1. Cs2I6InTl (Fm-3m): r2SCAN+rVV10 G-modulus 6 GPa, elastic modulus 17 GPa
2. NaCuZnGa3 (C2/m): r²SCAN G-modulus 42 GPa, elastic modulus 102 GPa
3. K2ZrTe3 (P21/c): r2SCAN+rVV10 G-modulus 7 GPa, elastic modulus 18 GPa
4. Ba2Mg7 (R-3m): r²SCAN G-modulus 15 GPa, elastic modulus 38 GPa
5. AgCKO3 (Ibca): r²SCAN G-modulus 17 GPa, elastic modulus 45 GPa
6. Si3Ti4V (I4/mcm): r²SCAN G-modulus 93 GPa, elastic modulus 235 GPa
7. B1 CaS: r²SCAN G-modulus 43 GPa, elastic modulus 105 GPa
8. NiCuAl (Cmcm): r²SCAN G-modulus 65 GPa, elastic modulus 173 GPa
9. IIrPr (P-3m1): r2SCAN+rVV10 G-modulus 17 GPa, elastic modulus 45 GPa
10. Au2Pd3Pr (P6/mmm): r²SCAN G-modulus 51 GPa, elastic modulus 136 GPa
11. BiPdS (P2_13): r2SCAN+rVV10 G-modulus 34 GPa, elastic modulus 91 GPa
12. BiHfNi (F-43m): r²SCAN G-modulus 39 GPa, elastic modulus 106 GPa
13. Be3O4Sr (P-62c): r²SCAN G-modulus 85 GPa, elastic modulus 214 GPa
14. O6Sc3Zr (P2_1/m): r²SCAN G-modulus 95 GPa, elastic modulus 246 GPa
15. SrCaN2 (C2/m): r²SCAN G-modulus 33 GPa, elastic modulus 83 GPa
16. BaO7P2Pd (P-1): r²SCAN G-modulus 15 GPa, elastic modulus 40 GPa